{"formula": "Ba3SrBi2In2S10", "sg": "Cm", "xc": "HSE", "remark": "doubtful: it includes the strain energy of another functional's geometry", "energy relative to the composition-weighted average of Ba2BiInS5 and Sr2BiInS5 in their Cmc21 forms [meV atom⁻¹]": 0.502}